1. ZnHgBa4Cu2O8 (I4/mmm): r2SCAN volume 17.9 Å^3/atom